{"formula": "AuCN", "sg": "R3m", "xc": "r²SCAN+D4", "heat of formation [eV per atom]": 0.4}
{"formula": "tetragonal Al2BaO4", "sg": "#82", "expt.": "Al2BaO4 (P63): formation enthalpy = -2326 kJ/mol", "xc": "r²SCAN", "heat of formation [eV per atom]": -3.3}
{"formula": "orthorhombic Rb2S3", "sg": "#36", "xc": "r²SCAN+rVV10", "heat of formation [eV per atom]": -1.0}
{"formula": "tetragonal Cd2Li2AsI3", "sg": "#115", "xc": "r²SCAN+rVV10", "heat of formation [eV per atom]": -0.8}
{"formula": "monoclinic GePSe", "sg": "#5", "xc": "r²SCAN+rVV10", "heat of formation [eV per atom]": -0.2}
{"formula": "tetragonal CsLuC2O6", "sg": "#115", "xc": "HSE06", "heat of formation [eV per atom]": -2.2}
{"formula": "hexagonal Zn2NiMg6", "sg": "#189", "case": "non-spin-polarized", "xc": "r²SCAN", "heat of formation [eV per atom]": -0.1}
{"formula": "RbBeF3", "sg": "Pm-3m", "xc": "HSE06", "heat of formation [eV per atom]": -2.8}
{"formula": "tetragonal AuK2", "sg": "#140", "xc": "r²SCAN", "heat of formation [eV per atom]": -0.2}
{"formula": "Sn3PI3", "sg": "R3m", "xc": "r²SCAN+rVV10", "heat of formation [eV per atom]": -0.2}
{"formula": "cubic TcSi", "sg": "#221", "xc": "PBE", "heat of formation [eV per atom]": -0.4}
{"formula": "Ca5Ti2Sb6", "sg": "Pbam", "xc": "r²SCAN", "heat of formation [eV per atom]": -0.9}
{"formula": "tetragonal ZrThF8", "sg": "#111", "xc": "r²SCAN", "heat of formation [eV per atom]": -4.2}
{"formula": "BaIn6Ge2", "sg": "P4/mmm", "xc": "r²SCAN", "heat of formation [eV per atom]": -0.2}
{"formula": "rhombohedral AuNa3S2", "sg": "#167", "xc": "r²SCAN+rVV10", "heat of formation [eV per atom]": -1.0}
{"formula": "NaTlO", "sg": "Pnma", "xc": "r²SCAN+rVV10", "heat of formation [eV per atom]": -1.1}
{"formula": "hexagonal AlCu42Ni8Pa14", "sg": "#174", "xc": "r²SCAN", "heat of formation [eV per atom]": -0.1}
{"formula": "monoclinic Na2O2", "sg": "#12", "expt.": "Na2O2 (P-62m): formation enthalpy = -505 kJ/mol (298 K)", "xc": "r²SCAN", "heat of formation [eV per atom]": -1.2}
{"formula": "Ag2ZrCl6", "sg": "P-31m", "xc": "r²SCAN+D4", "heat of formation [eV per atom]": -1.5}
{"formula": "orthorhombic ZrBr4", "sg": "#65", "expt.": "ZrBr4 (Pa-3): formation enthalpy = -803 kJ/mol (298 K)", "xc": "r²SCAN+rVV10", "heat of formation [eV per atom]": -1.5}
{"formula": "Cd2SiO4", "sg": "I4/mmm", "xc": "HSE06", "heat of formation [eV per atom]": -1.6}
{"formula": "orthorhombic ZrHf2N", "sg": "#65", "xc": "r²SCAN", "heat of formation [eV per atom]": -1.0}
{"formula": "tetragonal AlAsO4", "sg": "#82", "expt.": "AlAsO4 (P3121): formation enthalpy = -1431.1 kJ/mol (298.15 K)", "xc": "HSE06", "heat of formation [eV per atom]": -2.1}
{"formula": "BaSrGa4", "sg": "P6/mmm", "xc": "r²SCAN", "heat of formation [eV per atom]": -0.6}
{"formula": "HgIn2Te2Cl4", "sg": "P2/m", "xc": "optB86b-vdW", "heat of formation [eV per atom]": -0.8}
{"formula": "GeBrF", "sg": "Aem2", "xc": "r²SCAN+D4", "heat of formation [eV per atom]": -1.4}
{"formula": "weissbergite (TlSbS2)", "sg": "P-1", "xc": "HSE06+D3", "heat of formation [eV per atom]": -0.4}
{"formula": "Ag2Te", "sg": "Cmcm", "expt.": "Ag2Te (P21/c): formation enthalpy = -37.2 kJ/mol (298 K)", "xc": "HSE06", "heat of formation [eV per atom]": -0.1}
{"formula": "tetragonal Al4Ti", "sg": "#87", "xc": "r²SCAN", "heat of formation [eV per atom]": -0.2}
{"formula": "Sr7W4O19", "sg": "C2", "xc": "r²SCAN", "heat of formation [eV per atom]": -3.0}
{"formula": "LuNbFeRu", "sg": "F-43m", "xc": "r²SCAN", "heat of formation [eV per atom]": -0.1}
{"formula": "trigonal Au3TlSe2", "sg": "#164", "xc": "r²SCAN+rVV10", "heat of formation [eV per atom]": -0.1}